DFT results

| crystal | space group | system | functional | remark | result |
|---|---|---|---|---|---|
| F-terminated Ge(110) (one F per surface Ge atom) | - | etch step (*Ge)(*GeF)GeF2 + H2O(g) → (*Ge)GeF2(OH) + *GeHF (H2O breaking the Ge-Ge chain bond; once the site has reacted with 1 F2), A_cell = 1.36 nm² | r2SCAN+rVV10 | - | new Ge-O bond length in the product 1.75 Å; new Ge-H bond length in the product 1.51 Å |
| α-cristobalite SiO2(101) with 4.9 single silanols per nm² | - | band of the symmetric Si-Cl stretch of Cl bonded to Si (one mode per cell) at the reacting site after the step O-SiMe3* + Si2Cl6 → O-Si(SiCl3)Cl2* + SiMe3Cl (earlier: SiMe3(NMe2) binds at O-H and loses NMe2 as HNMe2; SiCl3 = trichlorosilyl), 1.6 nm² cell | GGA-PBEsol | not checked against measurements; the product may have lower forms; less sure, as it couples to atoms that were held | infrared band strength per cell for out-of-plane polarisation 0.4 km/mol |
| hexagonal GaN | - | Zn in an interstitial position, defect charge q = 0, n_def = 1 × 10^20 cm^-3, orientation-averaged | HSE06 (partly with r2SCAN force constants) + T-matrix and Boltzmann transport | the same calculation in r2SCAN missed its lab check | lattice thermal conductivity reduction at 300 K 57 %; Δ(1/κ) at 300 K 5.6 m K/kW |
| 4H-SiC | - | B replacing Si adjacent to Al replacing Si, global-minimum configuration found for each charge state | r²SCAN | the pair may not be bound; its two charges lie on unlike sites or axes; not checked against measurements | (2-/-) thermodynamic transition level above the valence band edge 0.76 eV; pressure derivative of the (-1/-2) level position above the valence-band maximum -13 meV/GPa; d[EC − ε(-1/-2)]/dP 16 meV/GPa |
| substrate-free Hf0.5Zr0.5O2 film 8 cation layers thick, cut parallel to the (011) plane of the non-polar Pbcn crystal | - | 3 H2O adsorbed on each side of the slab per 38 Å² cell, Hf and Zr on alternating planes, indexed to a 4.9 × 5.7 × 5.2 Å bulk cell | one-shot HSE06 on r2SCAN+rVV10 orbitals and geometries | the same calculation in r2SCAN+rVV10 missed its lab check | surface energy σ (mean of both faces, relative to the crystal and free H2O at 0 K) -0.05 J m⁻²; average adsorption energy E_ads per H2O molecule, referenced to the clean slab (negative if favourable) -1.313 eV |
| Ir | Fm-3m | randomly placed Pt atoms on Ir sites, 5.8 per 100 lattice sites | r2SCAN on PBEsol geometries | - | density of states at the Fermi level 0.87 states/(eV atom) |
| wurtzite AlN with Mg on 16.7% of the cation sites and Sn on 16.7% of the cation sites | - | stress-free, one quasi-random Al32Mg8Sn8N48 cell, uniform polarization reversal through the layered hexagonal structure | r2SCAN+rVV10 | not checked against measurements | ferroelectric switching energy barrier 221.3 meV per formula unit; energy of the switched state referenced to the as-built state, dopants staying on the same sites -6.7 meV per formula unit; c-axis spontaneous polarization, half the polarization change on switching 126.6 μC/cm² |
| reaction NiCp2(g) + 5 N2H4(g) → Ni(s) + 10 HCN(g) + 10 H2(g) | - | - | optB88-vdW//rev-vdW-DF2 | this method missed its lab check, putting depositions too far uphill | reaction energy (electronic) 8.69 eV; reaction Gibbs energy at 200 °C with all gaseous species at partial pressures of 1 bar -3.55 eV; reaction Gibbs energy at 300 °C with all gaseous species at partial pressures of 1 bar -5.51 eV; reaction Gibbs energy at 400 °C with all gaseous species at partial pressures of 1 bar -7.51 eV |
| wurtzite AlN | P63mc, hexagonal | Zr replacing Al adjacent to Ge replacing Al, charge +1, spin 1/2, about Cs symmetry, nucleus: Al with 4 N at 1.85 to 1.90 Å, 3.2 Å from the atom with the most spin, mean of 2 alike | r2SCAN on HSE06 geometries | this charge is never the stable one; the isotropic part lacks core polarization | isotropic hyperfine parameter a for ²⁷Al 9.99 MHz; axial part b of the aluminum-27 hyperfine interaction (A∥ = A_iso + 2b) 0.95 MHz |
| baddeleyite-type HfO2 | - | Sn replacing Hf adjacent to Ba replacing Hf, q = -1, S = 1/2, approximately C1 symmetry | r2SCAN on HSE06 geometries | - | net unpaired spin on all barium atoms combined 0.02 electrons; net unpaired spin on all hafnium atoms combined -0.02 electrons; net unpaired spin on all oxygen atoms combined 1.00 electrons; net unpaired spin on all tin atoms combined 0.00 electrons |
| prereaction complex for gas-phase formation of Ti(CH3S)I3 and HI from TiI4 and CH3SH by protonolysis | - | in the singlet electronic state | PBE0-D3(BJ)//ωB97X-D3(BJ) | not checked against measurements | enthalpy relative to the separated reactants at 298 K -40.7 kJ mol⁻¹ |
| Ti | P63/mmc | La on Ti's site at the I2 stacking fault on (0001) | PBEsol on r2SCAN geometries | not checked against measurements | E_seg at the site nearest the fault plane, negative for binding -0.567 eV |
| rhombohedral ZnInGaO4 | R3m, rhombohedral | Pt replacing In, ordered approximant, net defect charge +1 e | r2SCAN + T-matrix | not checked against measurements; the defect's scattering is probably a little low; a charged defect's resonance can depend on the cell's size; the real, disordered material conducts heat much less well | first (lowest) phonon-scattering resonance frequency, from phase shifts, whether sharp or broad 2.6 THz |
| Zn atom dissolved interstitially in amorphous W4N | - | relaxation started from the biggest holes in the network, averaged over sites | r²SCAN | not checked against measurements; a learned potential made the glass | dissolution energy relative to bulk Zn 0.85 eV |
| amorphous Si3N4 with 4.3 NH2 and 4.3 NH per nm² | - | N atom (in a molecule with no bond to the surface; bonded to 2 C and Si; accepting an H bond from N) of intact adsorbed SiMe3(NMe2), coverage 0.86 per nm² | PBEsol ΔSCF on r2SCAN+rVV10 geometries | not checked against measurements; one small patch, and a learned potential made the glass; the surface is metastable, as it has a lower form | N 1s core-level shift (CLS) from the N site with 2 C and one Si as nearest neighbors in an isolated DMATMS molecule -0.59 eV |
| cubic Zr3Al | Pm-3m, cubic | Zr vacancy adjacent to C in an interstitial position | r²SCAN | probably only metastable against splitting into two defects | relaxation volume in a 216-site supercell 1.6 Å³; nearest defect atom–Zr distance 2.19 Å; distance from the C defect atom to the center of the vacant site 2.15 Å |